We ran HSE on Si27PC4 [P1] (far pair) (remark: doubtful: it includes the strain energy of another functional's geometry) and found that its pair association energy (negative favors association) is 0.157 eV.

We ran HISS on palladium platinum telluride (Pd₈PtTe₆) [No. 6] (intermediate pair configuration) (remark: doubtful: it includes the strain energy of another functional's geometry) and found that its pair association energy (negative favors association) is -0.004 eV.

When Cd₃Zn₆Se₃AsTe₅ [No. 8] (long dopant–dopant distance) is calculated with r²SCAN (remark: doubtful: the reference from which the result counts may be unsound), the pair association energy (negative favors association) is 0.030 eV.

When Zr₃PTe₁₄ [No. 8] (intermediate pair configuration) is calculated with r2SCAN+rVV10 (remark: doubtful: it includes the strain energy of another functional's geometry), the pair association energy (negative favors association) is -0.003 eV.

We ran r2SCAN+rVV10 on Co9PdB4P2 [P1] (close pair) (remark: doubtful: it includes the strain energy of another functional's geometry) and found that its pair association energy (negative favors association) is -0.610 eV.

When Cd5HgSbSe5 [R3] (close pair) is calculated with HSE (remark: doubtful: it includes the strain energy of another functional's geometry), the pair association energy (negative favors association) is -0.983 eV.

We ran HSE on In₇Al₂₈As₁₂S₂Sb₂₁ [No. 1] (intermediate pair configuration) (remark: doubtful: it includes the strain energy of another functional's geometry) and found that its pair association energy (negative favors association) is 0.019 eV.

We ran r²SCAN on Na₁₀Pd₅S₉O [No. 1] (long dopant–dopant distance) (remark: doubtful: the reference from which the result counts may be unsound) and found that its pair association energy (negative favors association) is -0.091 eV.

We ran PET-OMAD-S (machine-learned potential) on CdCu₅As₂S₆Se₂ [No. 6] (long dopant–dopant distance) and found that its pair association energy (negative favors association) is -0.018 eV.

When Y₃Sc₂AlPN₅ [No. 1] (intermediate pair configuration) is calculated with r2SCAN+D3(BJ)-ATM, the pair association energy (negative favors association) is 0.227 eV.

We ran HSE on Cd5InHg2Zn4S12 [P3m1] (middle pair) (remark: doubtful: it includes the strain energy of another functional's geometry) and found that its pair association energy (negative favors association) is 0.250 eV.

We ran GGA-PBEsol on Pd₈TaIn₇ intermetallic [No. 65] (intermediate pair configuration) (remark: doubtful) and found that its pair association energy (negative favors association) is -0.148 eV.

We ran r2SCAN+rVV10 on mercury zinc iron selenide (Hg₃Zn₅FeSe₉) [No. 8] (near configuration) (remark: doubtful: the cells may differ in a second way, such as a distortion that only some of them made, so their differences needn't come from the stated change) and found that its pair association energy (negative favors association) is -0.180 eV.

When mercury bismuth oxide (Hg₇BiO₈) [No. 8] (near configuration) is calculated with optPBE-vdW (remark: doubtful: it includes the strain energy of another functional's geometry), the pair association energy (negative favors association) is -0.348 eV.

When Ba₃Ti₃PO₈ [No. 1] (long dopant–dopant distance) is calculated with r²SCAN (remark: doubtful), the pair association energy (negative favors association) is -1.664 eV.

When Mg₂FeCu₇In₂ intermetallic [No. 4] (intermediate pair configuration) is calculated with r2SCAN+rVV10 (remark: doubtful: it includes the strain energy of another functional's geometry), the pair association energy (negative favors association) is -0.053 eV.